First-principles data

Ba4Re2O9(BO3) (Cm, No. 8) | r2SCAN shifted to the HSE06 gap | index of refraction for a-polarized light (589 nm) 2.09 | refractive index at 589 nm at 40° to the c axis 2.24 | n(589 nm) at 32° from the b axis 2.24